First-principles data

Mo₂AlC (R-3m), on the lattice of Ti2AlC
functional: HSE
lowest q = 0 optical phonon frequency ν_opt (minus sign if imaginary): 126.8 1/cm

Sr₂AgIn₃ (Cm)
functional: GGA-PBEsol
lowest q = 0 optical phonon frequency ν_opt (minus sign if imaginary): 60.31 1/cm
electron-phonon coupling constant λ: 0.387
electron mean free path at 300 K: 6.467 nm